crystal & space group & system & functional & root-mean-square displacement of the atoms from their lattice sites [Å] & largest principal strain against the perfect crystal at equal volume (in any cell, uncertain by up to 2 points) [%] \\
\hline
W & Im$\bar{3}$m, no. 229 & tantalum atoms randomly occupying tungsten lattice sites, 6.0 defects per 100 lattice sites & PBEsol & 0.01 & 0.1 \\